## gold antimonide (Au3Sb) (Pmmn, No. 59)
r2SCAN results
theoretical band gap with spin-orbit coupling: 0.00 eV